Computed values

Crystal; Space group; Method; Valence spin splitting [meV]; Conduction spin splitting [meV]; Conduction spin splitting coefficient α [eV Å]
InScSe2; R3m, #160; r2SCAN with spin–orbit coupling; 0.00; 0.00; 0.07